Computed values

At the hybrid DFT (HSE06) level, Rb2Se5 in C2/m (on the lattice of K2Se5) shows an avg. NN distance r_NN of 2.685 Å and a mean bond length between the Rb site and its 9 nearest neighbours of 3.515 Å. According to DFT (LDA), hexagonal GaMnVC in P63mc has an electronic DOS in a window of about ±0.2 eV centered on the Fermi energy of 0.850 states/eV per atom, a spin polarization ratio near the Fermi energy of 34.91 %, a max. atomic spin moment m_s of 1.234 μ_B, a MAE per atom (> 0 for easy axis) of -0.035 meV atom⁻¹, a K_u of -0.510 MJ/m³ and an orbital magnetic moment of the most magnetic element of 0.007 μ_B. According to DFT-PBEsol, trigonal Sn8Ni7Cu in P-3m1 (remark: without LO-TO splitting) has a top zone-centre optical mode of 273 1/cm. According to hybrid DFT (HSE06), orthorhombic RuTa in Cmcm (using the TaCu cell parameters) has an electronic DOS in a window of about ±0.2 eV centered on the Fermi energy of 0.901 states/eV per atom. At the DFT (r2SCAN) level, A15 Fe in Pm-3n shows a net magnetic moment μ of 2.7 μ_B/atom. When Fe (phase not stated) is measured, the saturation moment per atom is 2.22 μB (bulk crystalline). According to r2SCAN-L, tetragonal MnCaBaO4 in I4mm (ε_[001] = +1%, uniaxial) has a max. atomic spin moment m_s of 2.573 μ_B. At the r2SCAN+D3(BJ) level, trigonal MoWNbS6 in P3m1 (ε_[11-20] = -1.5%, uniaxial) shows a cell parameter a of 3.222 Å, a lattice constant c of 18.28 Å, a calculated density of 5.763 g/cm3, an avg. NN distance r_NN of 2.417 Å, a d_min(S–first shell) of 2.403 Å and a largest S–ligand distance in the first coordination shell of 2.449 Å. At the DFT (r2SCAN) level, Ga2AlAs3 in C222 shows a bulk modulus of 74 GPa.